DFT results

GaCu2 [No. 62]
functional: DFT-r2SCAN
imaginary part of the interband dielectric function at 3 eV: 9.7
imaginary part of the interband dielectric function at 5 eV: 8.1

VNiMg14O16 [No. 123]
functional: r2SCAN+U
first-order pressure coefficient of the electronic gap: 3.6 meV/GPa
calculated slope of E_g versus the natural logarithm of volume: -0.62 eV
log-log slope of magnetic moment versus volume: 0.06
bulk modulus B: 171 GPa

Na3AcBi2S6 [C2/m]
functional: DFT-HSE06
calculated band gap E_g: 3.0 eV

Li4Y3USe8 [R-3m]
functional: DFT-r2SCAN
electron DOS effective mass: 0.91 m₀
effective density of states at the conduction band edge at 300 K: 2.2e+19 cm⁻³
gap to the next-higher conduction band in the same spin channel: 0.00 eV
hole eff. mass: 20 m₀
density-of-states mass m_d* for holes: 11 m₀
effective density of states in the valence band at 300 K: 8.7e+20 cm⁻³

In2Hf4BN [No. 164]
functional: DFT-r2SCAN
ρλ along the worst axis: 43.9 ×10⁻¹⁶ Ω m²

InAu6Mn [No. 12]
functional: DFT-r2SCAN
shear elastic modulus: 21.4 GPa
tensile modulus: 61.0 GPa
Poisson's ratio ν: 0.42
ρ_calc: 15.8 g/cc
bulk modulus B: 129 GPa
universal anisotropy index (5G_V/G_R + K_V/K_R − 6): 0.96

CrKCs2F6 [No. 225]
functional: r2SCAN+U
energy above hull (E_hull): 0.0 meV per atom
ρ_calc: 4.30 g/cc

KMoO(PO4)Cl [P4/nmm]
functional: r2SCAN+U
effective mass of electrons: 10.00 m₀

C18H38N4O8 [No. 2]
functional: r2SCAN+rVV10
energy above hull (E_hull): 76 meV per atom
E_coh: 4.40 eV per atom
ρ_calc: 1.39 g/cc

ZnBaOSe [No. 186]
functional: DFT-r2SCAN
electron DOS effective mass: 0.27 m₀
effective density of states at the conduction band edge at 300 K: 3.5e+18 cm⁻³
spacing of the two lowest CBs: 0.16 eV
hole eff. mass: 1.1 m₀
density-of-states mass m_d* for holes: 1.9 m₀
effective density of states in the valence band at 300 K: 6.7e+19 cm⁻³

Pu2CeRb2S6 [No. 12]
functional: r2SCAN+rVV10
spin polarization of the current: 100 %

PdY2 [No. 139]
functional: DFT-r2SCAN
plasma frequency ω_p: 4.22 eV
√⟨v_F²⟩: 5.17 ×10⁵ m/s
electrical resistivity times electron MFP: 14.8 ×10⁻¹⁶ Ω m²
smallest principal plasma frequency: 4.04 eV
highest plasma frequency ω_p in any direction: 4.31 eV
product of resistivity and electron mean free path along the most favourable axis: 13.9 ×10⁻¹⁶ Ω m²